Crystal, Functional, Remark, ΔE_ads from the free atom (negative = exothermic) [eV]
"lone Zr ad-atom directly on RuAl(110), with no layer in between", r2SCAN+rVV10, this method missed its lab check on metal adatoms; the program warned about an electronic state; the slab's magnetism may be an artefact, -6.696
"a single H adatom on bare NiSi(010), in the setting Pnma, whose b is the shortest axis", rev-vdW-DF2, "not checked against measurements; probably depends on the cell's size; the thin slab distorts; the surface is metastable, as it has a lower form", -2.932
"adsorbed Ti monomer on compressively strained Pt(111) (1.5%, biaxial)", RPBE, the same calculation in r2SCAN+rVV10 missed its lab check on metal adatoms, -6.214
"atomic Fe on a single SnS2 sheet (1T polytype, isolated adatom)", r2SCAN+rVV10, this method missed its lab check on metal adatoms, -3.698